CdMn2Br6 (space group P-31m); r2SCAN+U+rVV10; distance to the next valence band of its spin 0.00 eV